| compound | case | functional | remark | Cl-Mg distance in the product between the atoms that were meant to bond [Å] | new S–O bond length in the product [angstrom] |
|---|---|---|---|---|---|
| clean MgO(100) surface | ligand transfer O* + SOCl2 → O-SOCl* + Cl*, which hands Cl to a top Mg atom (originally bonded to 5 O), 1.41 nm^2 surface supercell | r²SCAN+rVV10 | the ligand ends on another atom | 3.85 | 1.56 |